Computed values

Task: estimate the hybrid DFT (HSE06) result for AuLiCuPSe4 in I-4 (+0.5% [001] uniaxial strain).
Answer: mean transverse strain -0.180 %

Task: estimate the hybrid DFT (HSE06) result for Ba2ScO3F in P4/nmm (-0.8% [001] uniaxial strain).
Answer: mean transverse strain 0.215 %